First-principles data

When MnCl2 (R-3m) is measured, the formation enthalpy is -1.63 eV/atom (298 K). r2SCAN meta-GGA predicts that manganese(II) chloride (MnCl2) in P-3m1, No. 164 has an E_f of -1.62 eV per atom. r²SCAN+rVV10 gives Li2PdP2O7 in Imma an E_f of -2.17 eV per atom. r2SCAN meta-GGA predicts that CaIrAl4Si2 in P4/mmm has an E_f of -0.60 eV per atom. r2SCAN meta-GGA gives MgLuKSe3 in Cmcm, No. 63 an E_f of -1.76 eV per atom.